DFT results

crystal  system  method  remark  result
H_i in a-In-Nb-O (In:Nb = 5:1)  Fermi energy at EC, chemical potential set by ½H₂  DFT-HSE06  a learned potential made the glass; not checked against measurements; single trapped electrons weren't searched, and may be lower in hybrids; some of its traps are shallow in r2SCAN, and may ionise in a larger cell  standard deviation of the site-dependent formation energy for the charge state q = -1 0.38 eV
an O vacancy in amorphous In-W oxide (In:W = 5:1)  Fermi level at the conduction band minimum, against ½O2  HSE06 (relaxed in HSE06)  a learned potential made the glass; not checked against measurements; single trapped electrons weren't searched, and may be lower in hybrids; at some sites another trap is over 1 eV lower  standard deviation of the site-dependent formation energy for the charge state q = 0 0.79 eV
missing oxygen atom in amorphous In-Mg oxide with an In-to-Mg atomic ratio of 5:1  Fermi energy at EC, chemical potential set by ½O₂  HISS  a learned potential made the glass; not checked against measurements  standard deviation of the site-dependent formation energy for the charge state q = +2 0.84 eV
Cl-for-O substitution in amorphous In-Zn oxide with 2 In to every 1 Zn  EF = E_CBM, μ referenced to ½Cl₂ and ½O₂  HSE06 (relaxed in HSE06)  a learned potential made the glass; not checked against measurements; some sites trap no further electrons  standard deviation of the site-dependent formation energy for the charge state q = +1 0.45 eV
missing oxygen atom in amorphous In-Zn oxide with an In-to-Zn atomic ratio of 5:1  Fermi energy at EC, chemical potential set by ½O₂  HISS  a learned potential made the glass; not checked against measurements  standard deviation of the site-dependent formation energy for the charge state q = +2 0.65 eV
hydrogen interstitial (H_i) in a-In-Hf-Zn-O with In:Hf:Zn = 3:1:2  Fermi energy at EC, chemical potential set by ½H₂  HSE06 (relaxed in HSE06)  a learned potential made the glass; not checked against measurements  standard deviation of the site-dependent formation energy for the charge state q = +1 0.27 eV; standard deviation of the formation energy over sites in charge state -1 (only hydride configurations counted for charge -1) 0.34 eV
H_i in a-Sn-Zn-O (Sn:Zn = 1:1)  Fermi energy at EC, chemical potential set by ½H₂  HSE06 (relaxed in HSE06)  a learned potential made the glass; not checked against measurements; some of its traps are shallow in r2SCAN, and may ionise in a larger cell  standard deviation of the site-dependent formation energy for the charge state q = -1 0.46 eV
an O vacancy in amorphous In-Sn oxide (In:Sn = 1:1)  Fermi level at the conduction band minimum, against ½O2  HISS  a learned potential made the glass; not checked against measurements  standard deviation of the site-dependent formation energy for the charge state q = +2 0.73 eV